{"formula": "PdAu", "sg": "R-3m", "xc": "LDA", "remark": "doubtful", "electronic density of states near the Fermi level (within about 0.2 eV) [states/eV per atom]": 0.644}
{"formula": "hexagonal GaLaGe", "sg": "P-6m2, #187", "xc": "GGA-PBEsol", "remark": "doubtful", "electronic density of states near the Fermi level (within about 0.2 eV) [states/eV per atom]": 0.228}
{"formula": "tetragonal ZrCo2Si2", "sg": "I4/mmm, #139", "case": "-1% biaxial strain parallel to (001)", "xc": "r²SCAN", "electronic density of states near the Fermi level (within about 0.2 eV) [states/eV per atom]": 0.406}
{"formula": "hexagonal ReWS4", "sg": "P-6m2, #187", "xc": "rev-vdW-DF2", "electronic density of states near the Fermi level (within about 0.2 eV) [states/eV per atom]": 0.576, "spin polarisation of the electronic states near the Fermi level [%]": 11.91, "maximum site-projected spin moment [μ_B]": 0.310}
{"formula": "trigonal CrZrN2", "sg": "P-3m1, #164", "case": "using the ZrMoN2 cell parameters", "xc": "GGA-PBEsol", "electronic density of states near the Fermi level (within about 0.2 eV) [states/eV per atom]": 0.572, "Fermi-surface average of v_F [10⁵ m/s]": 2.534, "spin polarisation of the electronic states near the Fermi level [%]": 4.79, "maximum site-projected spin moment [μ_B]": 1.935}
{"formula": "cubic TiF", "sg": "Fm-3m, #225", "case": "at p = 10 GPa", "xc": "optB88-vdW", "electronic density of states near the Fermi level (within about 0.2 eV) [states/eV per atom]": 1.013, "Fermi-surface average of v_F [10⁵ m/s]": 4.310}
{"formula": "orthorhombic TiWO4", "sg": "Cmmm, #65", "case": "-1% strain applied along the [100] axis", "xc": "GGA-PBEsol", "electronic density of states near the Fermi level (within about 0.2 eV) [states/eV per atom]": 0.609}
{"formula": "rhombohedral Pt3FeZr2", "sg": "R-3m, #166", "xc": "r²SCAN", "remark": "doubtful", "electronic density of states near the Fermi level (within about 0.2 eV) [states/eV per atom]": 1.231}
{"formula": "cubic FeSi", "sg": "F-43m, #216", "xc": "GGA-PBEsol", "electronic density of states near the Fermi level (within about 0.2 eV) [states/eV per atom]": 1.527, "Fermi-surface average of v_F [10⁵ m/s]": 1.970, "spin polarisation of the electronic states near the Fermi level [%]": -71.21, "maximum site-projected spin moment [μ_B]": 1.109, "ΔE relative to P213 [meV atom⁻¹]": 1398}
{"formula": "Se", "sg": "C2/m", "xc": "PBE+D3", "remark": "doubtful", "electronic density of states near the Fermi level (within about 0.2 eV) [states/eV per atom]": 0.254}
{"formula": "NbPb2C2Sn", "sg": "Imm2", "case": "at 3 GPa", "xc": "AM05", "electronic density of states near the Fermi level (within about 0.2 eV) [states/eV per atom]": 0.699}
{"formula": "hexagonal Ni3Mn3SbP2", "sg": "P-6, #174", "case": "+2.4% biaxial strain parallel to (0001)", "xc": "r2SCAN+rVV10", "electronic density of states near the Fermi level (within about 0.2 eV) [states/eV per atom]": 0.611, "spin polarisation of the electronic states near the Fermi level [%]": -22.15, "maximum site-projected spin moment [μ_B]": 3.368}
{"formula": "B2 ThAs", "xc": "PBEsol+SOC", "electronic density of states near the Fermi level (within about 0.2 eV) [states/eV per atom]": 0.819, "Fermi-surface average of v_F [10⁵ m/s]": 4.526}
{"formula": "tetragonal SnO", "case": "+2.4% uniaxial deformation along [001], cell otherwise fixed", "xc": "LDA", "electronic density of states near the Fermi level (within about 0.2 eV) [states/eV per atom]": 0.051, "strain energy [meV atom⁻¹]": 0.958, "uniaxial stress σ (positive in tension) [GPa]": 1.018}
{"formula": "orthorhombic PbAu2P2", "sg": "Cmcm, #63", "case": "-0.75% biaxial strain parallel to (001)", "xc": "vdW-DF-cx", "electronic density of states near the Fermi level (within about 0.2 eV) [states/eV per atom]": 0.338, "strain energy [meV atom⁻¹]": 1.320, "average in-plane stress (tensile positive) [GPa]": -1.375}
{"formula": "HfPtVTe6", "sg": "P3m1", "xc": "PBE+D3(BJ)", "electronic density of states near the Fermi level (within about 0.2 eV) [states/eV per atom]": 0.507, "spin polarisation of the electronic states near the Fermi level [%]": 51.49, "maximum site-projected spin moment [μ_B]": 1.586}
{"formula": "cubic SiIn", "sg": "F-43m, #216", "xc": "GGA-PBE", "electronic density of states near the Fermi level (within about 0.2 eV) [states/eV per atom]": 0.712, "Fermi-surface average of v_F [10⁵ m/s]": 6.627, "ΔE relative to I-4m2 [meV atom⁻¹]": 56.01}
{"formula": "rock salt TiN", "sg": "Fm-3m, #225", "xc": "revTPSS", "electronic density of states near the Fermi level (within about 0.2 eV) [states/eV per atom]": 0.412, "Fermi-surface average of v_F [10⁵ m/s]": 7.221}
{"formula": "Re2S3Se", "sg": "Cm", "xc": "vdW-DF-cx", "electronic density of states near the Fermi level (within about 0.2 eV) [states/eV per atom]": 0.285}
{"formula": "tetragonal Pd6FeMn", "sg": "P4/mmm, #123", "xc": "RPBE", "electronic density of states near the Fermi level (within about 0.2 eV) [states/eV per atom]": 0.747, "spin polarisation of the electronic states near the Fermi level [%]": -22.50, "maximum site-projected spin moment [μ_B]": 4.003}
{"formula": "cubic BiAuNi2", "sg": "Fm-3m, #225", "xc": "revPBE", "electronic density of states near the Fermi level (within about 0.2 eV) [states/eV per atom]": 0.620, "Fermi-surface average of v_F [10⁵ m/s]": 4.593}
{"formula": "C15 Laves phase V2Ta", "xc": "GGA-PBEsol", "electronic density of states near the Fermi level (within about 0.2 eV) [states/eV per atom]": 1.295}
{"formula": "tetragonal Sr2SbVO6", "sg": "P4/mmm, #123", "xc": "PBE+U", "electronic density of states near the Fermi level (within about 0.2 eV) [states/eV per atom]": 0.144, "spin polarisation of the electronic states near the Fermi level [%]": 77.87, "maximum site-projected spin moment [μ_B]": 1.724}
{"formula": "monoclinic SnIn4Ni5", "sg": "Cm, #8", "xc": "GGA-PBEsol", "electronic density of states near the Fermi level (within about 0.2 eV) [states/eV per atom]": 0.660}